Calculated properties

[r2SCAN] O vacancy near the SiO2/Si0.75Ge0.25(110) interface, with Si0.75Ge0.25 strained to Si, interface 2, depth 0.9 Å into a-SiO2, 2 silicon neighbors (remark: one site in one model; shallow levels aren't counted): defect charge q stable over the whole Si0.75Ge0.25 bandgap = 0.00 e
[HISS] vacant O site near the boundary between HfO2/SiO2 and a Si0.75Ge0.25(001) layer constrained to the in-plane Si lattice constant, 0.1 Å deep in amorphous SiO2, taking interface 1, its contact with the top (001) face of Si0.75Ge0.25, as the origin (remark: one site in one model; shallow levels aren't counted): defect charge q stable over the whole Si0.75Ge0.25 bandgap = 0.00 e